Within DFT-r2SCAN, SrTa2O3(PO4)2 [R-3m] is found to have a density-of-states mass of conduction electrons of 1.0 m_e, a CB effective density of states at 300 K of 2.7e+19 cm⁻³, a ΔE to next CB of 0.19 eV, an effective mass of holes of 2.5 m_e, a hole density-of-states effective mass of 8.1 m_e and a NV (300 K) of 5.8e+20 cm⁻³. Within DFT-r2SCAN, BiTi4S8 [C2] is found to have a density-of-states mass of conduction electrons of 3.9 m_e, a CB effective density of states at 300 K of 1.9e+20 cm⁻³, an E(next same-spin CB) − E(lowest CB) of 0.04 eV, an effective mass of holes of 1.8 m_e, a hole density-of-states effective mass of 2.0 m_e and a NV (300 K) of 6.9e+19 cm⁻³.